DFT results

Ti$_3$BeB$_5$ (P$\bar{6}$2m) by DFT-r2SCAN => ρ(300 K) 7.9 μΩ·cm
Li2BC9 (Amm2) by DFT-r2SCAN => ρ(300 K) 6.7 μΩ·cm
DyMgGa (P-62m) by DFT-r2SCAN => ρ(300 K) 52.9 μΩ·cm
RhBi$_2$ (P$\bar{1}$) by DFT-r2SCAN => ρ(300 K) 59.6 μΩ·cm
TbNiAl$_2$ (Cmcm) by DFT-r2SCAN => ρ(300 K) 22.0 μΩ·cm
LiAuSb (F-43m) by DFT-r2SCAN => ρ(300 K) 12.5 μΩ·cm
rock-salt ScSe (Fm-3m) by DFT-r2SCAN => ρ(300 K) 55.8 μΩ·cm
Zr$_5$In$_3$B (P6$_3$/mcm) by DFT-PBEsol => ρ(300 K) 73.2 μΩ·cm
TiV2C3 (P-3m1) by DFT-r2SCAN => ρ(300 K) 49.0 μΩ·cm
Ti$_2$Be$_2$C$_3$ (P6$_3$/mmc) by DFT-r2SCAN => ρ(300 K) 30.3 μΩ·cm
LuNi$_2$CuZn$_2$ (Cmmm) by DFT-PBEsol => ρ(300 K) 9.3 μΩ·cm
ordered Ta0.5Nb0.5MoCN (Pmm2) by DFT-r2SCAN => ρ(300 K) 21.3 μΩ·cm
AlTi$_4$N$_5$ (I4/mmm) by DFT-r2SCAN => ρ(300 K) 27.2 μΩ·cm
TiNb$_2$ (P$\bar{3}$m1) by DFT-r2SCAN => ρ(300 K) 53.4 μΩ·cm
Hf$_2$O (P$\bar{3}$1m) by DFT-r2SCAN => ρ(300 K) 35.2 μΩ·cm
SrCu$_9$Al$_4$ (I4/mcm) by DFT-r2SCAN => ρ(300 K) 20.4 μΩ·cm
Ni$_4$Be$_5$Si$_2$ (P$\bar{3}$m1) by DFT-r2SCAN => ρ(300 K) 8.7 μΩ·cm
Ag$_3$Au$_3$In (Cm) by DFT-r2SCAN => ρ(300 K) 6.2 μΩ·cm
BaCu$_9$Zn$_4$ (I4/mcm) by DFT-r2SCAN => ρ(300 K) 14.0 μΩ·cm
TiTa$_3$C$_2$N$_2$ (R$\bar{3}$m) by DFT-r2SCAN => ρ(300 K) 38.1 μΩ·cm
Li2Pt2As (C2/c) by DFT-r2SCAN => ρ(300 K) 27.4 μΩ·cm
ScMgCu$_2$ (Fm$\bar{3}$m) by DFT-r2SCAN => ρ(300 K) 13.7 μΩ·cm
Er$_3$MgHg$_4$ (Im$\bar{3}$m) by DFT-r2SCAN => ρ(300 K) 31.7 μΩ·cm
YIn$_6$HfO$_{12}$ (R$\bar{3}$) by DFT-r2SCAN => ρ(300 K) 31.9 μΩ·cm